First-principles data

Crystal & Symmetry & Case & Functional & Remark & Result \\
\hline
pristine (001) facet of m-HfO2 & - & Si atom (bonded to 3 H and Si) of intact adsorbed Si2H6, coverage 0.95 per nm² & HSE06 ΔSCF on r2SCAN+rVV10 geometries & its lab check passed, but had no case like this; the surface is metastable, as it has a lower form; at best metastable, as a reacted form is lower; a bond of the surface opens & Si 2p3/2 core-level binding energy (CLBE, from the surface's pre-adsorption vacuum level, aligned to one measured peak) 106.21 eV \\
Co on the Si site at the (131) twin boundary in C54 TiSi2 & - & most stable site, one solute atom per 0.73 nm², with a the shortest axis and c the longest & r2SCAN & - & nearest Si neighbor distance of the Co solute 2.32 angstrom; nearest Ti neighbor distance of the Co solute 2.45 angstrom; net atomic charge of the Co solute (Bader) -0.70 e; local magnetic moment of the Co solute from Hirshfeld analysis 0.00 μ_B; Voronoi volume of the Co solute 12.7 Å³ \\
rock salt AlN with Be on 4.17% of the cation sites and Ge on 4.17% of the cation sites & - & stress-free, one quasi-random Al44Be2Ge2N48 cell & r2SCAN+rVV10 & - & average volume per cation 16.43 Å³ \\
interstitial Fe atom located within the sheet of suspended monolayer InSe & - & - & dielectric-dependent range-separated hybrid r2SCAN & the defect holds the carrier little better than the perfect sheet does; its charges may be different centres; a charge is only barely stable; such values missed their lab check & E(2+/1+) - E_VBM 0.37 eV; E_CBM - E(2+/1+) 2.81 eV; Fermi-level position of the +2/+1 charge-state transition, with the vacuum level as zero -6.58 eV \\
F⁻-induced Si-N bond rupture with NH4⁺ present in the Si(CH3)(OH)2-NHSiH3 cluster model of SiCN in aqueous media & - & 3 further explicit waters, etchant at 1 mol/L, its parts already together, associative path & PBE0-D3(BJ)/SMD//B3LYP-D4 & this method missed its lab check & product-complex free energy at 25 °C, referenced to the free reactants -11.4 kJ/mol \\
bare NiAl(110) & - & ordered monolayer of the carboxylic acid C8H8O2 (R-COOH → RCOO* + ½ H2, R = benzyl) & optB88-vdW on rev-vdW-DF2 geometries & not checked against measurements; a small difference, which magnifies errors & incremental reaction energy per added molecule (3.46 → 4.33 nm⁻², negative if exothermic) -2.0 eV \\
C dangling bond on a top-layer C_Si antisite back-bonded to three C atoms near the polar-face SiO2/4H-SiC interface (model 4) & - & 0.9 Å into the 4H-SiC from interface 1, the Si face, (0001), of 4H-SiC against SiO2, total charge 0, reaction: C-H + NH3 → C-NH2 + H2 & r2SCAN+rVV10 & one path at one site in one model; the bonds that change differ from those named; not checked against measurements & forward energy barrier 3.79 eV; reverse energy barrier 2.90 eV; energy of the final state relative to the initial state 0.89 eV \\
anatase titanium dioxide & - & Sn_{Ti} center, net spin 1 μB at charge +1 and 0 μB at charge 0 & HISS & - & ΔQ in the one-dimensional configuration coordinate diagram (+1/0) 2.48 amu^½ Å; maximum atomic displacement between charge states +1 and 0 0.20 angstrom \\
Pb2ZrTiO6 & R3m & Ga on Ti's site & HSE06 & a lower state may be missing; the host's gap is unsure; not checked against measurements & E(3+/1-) - E_VBM 0.38 eV; E_CBM - E(3+/1-) 3.53 eV \\
Co/Au(111) (single adatom, 1.5% biaxial tensile strain) & - & - & r2SCAN+rVV10 & - & minimum adatom–Au distance at the TS of the lowest-barrier hop 2.45 angstrom; height h at the TS of the most favorable hop, above the top atom of the clean surface 1.66 angstrom; q_Bader(TS), lowest-barrier hop 0.50 e; magnitude of the adatom's Hirshfeld spin moment at the transition state of the lowest-barrier hop 2.18 μ_B \\
aluminum arsenide (AlAs) & F-43m & As primary knock-on atom (PKA), bonded to 4 Al, 144-atom cell at 0 K, kicked about 3° off [111], 68° from pointing at a bonded neighbour, on a line that passes 2.1 Å from the Al atom 4.2 Å ahead & r2SCAN molecular dynamics & not checked against measurements; the damage lies in a narrow window, as a stronger kick left none & E_d (any lasting lattice damage) 13.7 eV; TDE for Frenkel pair production (PKA or any other atom) 16.4 eV \\
NbSi2 & P6222 & free-standing 1.01 nm diameter [0001] nanowire, 36 atoms per repeat, as Nb12Si24 & r2SCAN & - & fraction of bulk bonds broken in the ideal cut (bond cutoff 3.14 Å) 27 %; ratio of undercoordinated to total atoms N_uc/N_tot for the ideal bulk truncation 75 % \\
the reaction Mo(C6H6)2* → Mo(cyclo[CCHCHCHCHCH])(C6H6)* + H* on Mo/Si-terminated tetragonal MoSi2(110) & - & - & optB88-vdW//rev-vdW-DF2 & this method puts whole depositions too far uphill & reaction energy with each species adsorbed separately -1.84 eV \\
AlP:Se (F-43m, N_Se = 3.8×10²⁰ cm⁻³, 1.56% of P sites) & - & periodic array of neutral dopants, at the undoped r2SCAN lattice, no spin-orbit coupling & TASK on r2SCAN geometries & the same calculation in HSE06 missed its lab check & m*_opt (undoped host, rigid bands, same electron concentration) 0.374 m0; unscreened plasmon energy of the undoped host at matched electron density in the rigid-band approximation (RBA) 1.18 eV \\
the gas-phase oxidative addition Mo(CO)5 + HBr → MoHBr(CO)5 & - & - & transition-state theory with Eckart tunneling on ωB97M-V//ωB97X-D3(BJ) & this method missed its lab check on rates; part of the path wasn't followed, so the barrier may be higher; overstated, as the saddle lies below the reactants; may be far slower at low pressure & log₁₀[k_∞(100 °C)/(cm³ molec⁻¹ s⁻¹)] -9.6; log₁₀[k_∞(200 °C)/(cm³ molec⁻¹ s⁻¹)] -9.6; log₁₀[k_∞(300 °C)/(cm³ molec⁻¹ s⁻¹)] -9.8; log₁₀[k_∞(400 °C)/(cm³ molec⁻¹ s⁻¹)] -10.1 \\
the gas-phase dissociative electron attachment e⁻ + SiCl3(iPr-amd) → SiCl2(iPr-amd)⁻ (rearranged) + Cl & - & iPr-amd: N,N'-diisopropylacetamidinato & B2GP-PLYP-D3(BJ)//ωB97X-D3(BJ) & not checked against measurements & thermodynamic threshold energy at 0 K 2.42 eV \\